## ZrSnSe4 (P-3m1), wavelength: 780, thickness: 2000, diameter: 20, bias: 3, gap: HSE06, bands: semilocal
a photodiode's simulation (drift-diffusion, with HSE06's gap and AMSET on r2SCAN's bands) results
quantum efficiency at 780 nm: 0.00 %
bandwidth-efficiency product: 0.00 GHz